First-principles data

With DFT-r2SCAN, we obtain for the (100) facet of SrRhGa (space group P4/nmm, No. 129) (d$_{slab}$ = 8.7 Å) (remark: doubtful) a near-Fermi-level density of states (DOS, window half-width ≈ 0.2 eV) of 0.462 states/eV per atom.

With DFT-r2SCAN, we obtain for the (010) facet of Zr$_{6}$C$_{2}$O (space group Pnnm, No. 58) (d$_{slab}$ = 5.6 Å) a near-Fermi-level density of states (DOS, window half-width ≈ 0.2 eV) of 0.985 states/eV per atom.

With DFT-HSE06, we obtain for the (110) facet of Y$_{4}$ZnAl$_{3}$ (space group P4/mmm, No. 123) (d$_{slab}$ = 10.0 Å) a near-Fermi-level density of states (DOS, window half-width ≈ 0.2 eV) of 0.401 states/eV per atom.

With DFT-r2SCAN, we obtain for the (11-20) surface of Ir3Co4 (space group R-3m) (3.9 Å film) a near-Fermi-level density of states (DOS, window half-width ≈ 0.2 eV) of 0.983 states/eV per atom, a spin polarization near E$_{F}$ of -40.58 % and a largest on-site spin moment of 2.182 μB.

With DFT-HSE06, we obtain for MgScAu$_{2}$ (space group Fm$\bar{3}$m, No. 225) a near-Fermi-level density of states (DOS, window half-width ≈ 0.2 eV) of 0.412 states/eV per atom and a Fermi velocity averaged over the Fermi surface of 8.974 10⁵ m/s.

With DFT-HSE06, we obtain for SnGe7C2 (space group I-4m2) (remark: doubtful) a near-Fermi-level density of states (DOS, window half-width ≈ 0.2 eV) of 0.160 states/eV per atom.

Calculations on the (010) surface of MnRh6Al5 (space group Cmmm) (12.6 Å film) with DFT-HSE06 yield a near-Fermi-level density of states (DOS, window half-width ≈ 0.2 eV) of 0.218 states/eV per atom, a spin polarization near E$_{F}$ of -1.51 % and a largest on-site spin moment of 4.196 μB.

Calculations on BaIrPtGa$_{2}$ (space group P4/nmm, No. 129) with optB88-vdW yield a near-Fermi-level density of states (DOS, window half-width ≈ 0.2 eV) of 0.447 states/eV per atom.

With DFT-HSE06, we obtain for a (10-10) film of ScZr8 (about 7 Å thick ({11-20} on the underlying hexagonal axes)) a near-Fermi-level density of states (DOS, window half-width ≈ 0.2 eV) of 1.123 states/eV per atom.

With r2SCAN+rVV10, we obtain for the (10-10) surface of La3Rh2AgIn3 (space group P-62m) (19.6 Å film) a near-Fermi-level density of states (DOS, window half-width ≈ 0.2 eV) of 0.626 states/eV per atom.

With DFT-r2SCAN, we obtain for the (11-20) surface of Hf2GaN (space group R-3m) (9.5 Å film) a near-Fermi-level density of states (DOS, window half-width ≈ 0.2 eV) of 0.381 states/eV per atom.

With DFT-r2SCAN, we obtain for Y$_{3}$CBi (space group P6$_{3}$/mmc, No. 194) a near-Fermi-level density of states (DOS, window half-width ≈ 0.2 eV) of 0.981 states/eV per atom.

Calculations on Y$_{2}$PdGa (space group P4/mmm, No. 123) with N12 yield a near-Fermi-level density of states (DOS, window half-width ≈ 0.2 eV) of 0.582 states/eV per atom and a Fermi velocity averaged over the Fermi surface of 4.091 10⁵ m/s.

Calculations on the (100) facet of LaIr$_{2}$Ge$_{2}$ (space group P4/nmm, No. 129) (d$_{slab}$ = 4.3 Å) with DFT (LDA) yield a near-Fermi-level density of states (DOS, window half-width ≈ 0.2 eV) of 0.498 states/eV per atom.

Calculations on the (100) facet of HfGe$_{2}$BiO$_{8}$ (space group I$\bar{4}$m2, No. 119) (d$_{slab}$ = 3.4 Å) with DFT-PBEsol yield a near-Fermi-level density of states (DOS, window half-width ≈ 0.2 eV) of 0.152 states/eV per atom.

With DFT-PBEsol, we obtain for ordered Sn$_{0.5}$Ge$_{0.25}$Si$_{0.25}$ (space group P$\bar{3}$m1, No. 164) a near-Fermi-level density of states (DOS, window half-width ≈ 0.2 eV) of 0.277 states/eV per atom, a polycrystalline shear modulus in the Voigt-Reuss-Hill approximation of 21.93 GPa, an isotropic Young's modulus in the Voigt–Reuss–Hill (VRH) scheme of 57.71 GPa, a C$_{11}$ of 74.19 GPa, a C$_{12}$ of 41.27 GPa and a C$_{13}$ of 32.27 GPa.

With DFT-HSE06, we obtain for the (001) facet of Al$_{5}$Se$_{8}$ (space group F$\bar{4}$3m, No. 216) (d$_{slab}$ = 15.6 Å) a near-Fermi-level density of states (DOS, window half-width ≈ 0.2 eV) of 0.257 states/eV per atom.

Calculations on the (100) facet of ordered Ca$_{3}$Ga$_{0.5}$Al$_{0.5}$ (space group I4/mmm, No. 139) (d$_{slab}$ = 13.1 Å) with DFT-PBEsol (remark: doubtful) yield a near-Fermi-level density of states (DOS, window half-width ≈ 0.2 eV) of 0.901 states/eV per atom.

Calculations on the (11-20) surface of PtNi3 (space group R-3m) (5.2 Å film) with BEEF-vdW yield a near-Fermi-level density of states (DOS, window half-width ≈ 0.2 eV) of 1.760 states/eV per atom, a spin polarization near E$_{F}$ of -82.01 % and a largest on-site spin moment of 0.807 μB.

Calculations on the (100) facet of Hf$_{2}$PdCu$_{2}$ (space group P4/mbm, No. 127) (d$_{slab}$ = 10.2 Å) with r2SCAN+D3(BJ)-ATM yield a near-Fermi-level density of states (DOS, window half-width ≈ 0.2 eV) of 0.725 states/eV per atom.

Calculations on the (110) facet of ZrRuCoGa (space group F$\bar{4}$3m, No. 216) (d$_{slab}$ = 6.5 Å) with DFT-r2SCAN (remark: doubtful) yield a near-Fermi-level density of states (DOS, window half-width ≈ 0.2 eV) of 0.777 states/eV per atom.

Calculations on SrIrGe$_{3}$ (space group I4mm, No. 107) with DFT (LDA) yield a near-Fermi-level density of states (DOS, window half-width ≈ 0.2 eV) of 0.344 states/eV per atom.

With r2SCAN+D3(BJ), we obtain for the (010) facet of Y$_{2}$Au (space group Pnma, No. 62) (d$_{slab}$ = 14.7 Å) a near-Fermi-level density of states (DOS, window half-width ≈ 0.2 eV) of 0.989 states/eV per atom.

Calculations on the (100) facet of LaNiRuGe$_{2}$ (space group I$\bar{4}$m2, No. 119) (d$_{slab}$ = 12.2 Å) with optB88-vdW yield a near-Fermi-level density of states (DOS, window half-width ≈ 0.2 eV) of 0.498 states/eV per atom.

With DFT-r2SCAN, we obtain for the (100) facet of Pd$_{4}$CuSn (space group C2/m, No. 12) (d$_{slab}$ = 9.0 Å) (remark: doubtful) a near-Fermi-level density of states (DOS, window half-width ≈ 0.2 eV) of 0.364 states/eV per atom.

Calculations on the (11$\bar{2}$0) facet of Ta$_{2}$NbWC$_{2}$ (space group P3m1, No. 156) (d$_{slab}$ = 9.3 Å) with DFT-PBEsol yield a near-Fermi-level density of states (DOS, window half-width ≈ 0.2 eV) of 0.688 states/eV per atom.

With DFT-PBEsol, we obtain for V$_{4}$GaGe (space group P4/mmm, No. 123) a near-Fermi-level density of states (DOS, window half-width ≈ 0.2 eV) of 0.766 states/eV per atom, a polycrystalline shear modulus in the Voigt-Reuss-Hill approximation of 90.30 GPa, an isotropic Young's modulus in the Voigt–Reuss–Hill (VRH) scheme of 232.7 GPa, a C$_{11}$ of 265.0 GPa, a C$_{12}$ of 165.9 GPa and a C$_{13}$ of 120.3 GPa.

With DFT-r2SCAN, we obtain for the (100) facet of Pt$_{4}$Ni$_{3}$Ga (space group I4/mmm, No. 139) (d$_{slab}$ = 7.7 Å) a near-Fermi-level density of states (DOS, window half-width ≈ 0.2 eV) of 0.708 states/eV per atom, a spin polarization near E$_{F}$ of -48.41 % and a largest on-site spin moment of 1.133 μB.

With BEEF-vdW, we obtain for CoPd$_{2}$Ni$_{5}$ (space group Immm, No. 71) a near-Fermi-level density of states (DOS, window half-width ≈ 0.2 eV) of 1.187 states/eV per atom, a spin polarization near E$_{F}$ of -71.35 % and a largest on-site spin moment of 1.772 μB.

Calculations on the (010) surface of MgHf5N6 (space group C2/m) (14.2 Å film) with DFT-PBEsol yield a near-Fermi-level density of states (DOS, window half-width ≈ 0.2 eV) of 0.350 states/eV per atom.

With DFT (LDA), we obtain for the (10$\bar{1}$0) facet of Mg$_{2}$RhSi (space group P6$_{3}$/mmc, No. 194) (d$_{slab}$ = 10.8 Å) (remark: doubtful) a near-Fermi-level density of states (DOS, window half-width ≈ 0.2 eV) of 0.408 states/eV per atom.

Calculations on the (001) facet of Sc$_{3}$SeS$_{2}$ (space group Immm, No. 71) (d$_{slab}$ = 22.2 Å) with r2SCAN+SOC yield a near-Fermi-level density of states (DOS, window half-width ≈ 0.2 eV) of 0.620 states/eV per atom.